{"formula": "calcium oxide", "sg": "P6_3/mmc", "case": "at 600 K", "xc": "r2SCAN meta-GGA", "phononic part of the thermal conductivity [W/(m K)]": 6.5, "isotopically pure κph [W/(m K)]": 6.6, "phonon thermal conductivity κph in grains of size 100 nm [W/(m K)]": 5.7, "phonon thermal diffusivity [mm²/s]": 2.3, "volumetric specific heat at constant volume [MJ/(m³ K)]": 2.87, "heat-capacity-weighted anharmonic phonon linewidth as a percentage of frequency": 4.0}
{"formula": "Ta2InBiO8", "sg": "P-1", "case": "at 600 K", "xc": "r2SCAN meta-GGA", "phononic part of the thermal conductivity [W/(m K)]": 1.6, "isotopically pure κph [W/(m K)]": 1.6, "phonon thermal conductivity κph in grains of size 100 nm [W/(m K)]": 1.5, "phonon thermal diffusivity [mm²/s]": 0.52, "volumetric specific heat at constant volume [MJ/(m³ K)]": 3.02, "heat-capacity-weighted anharmonic phonon linewidth as a percentage of frequency": 7.8}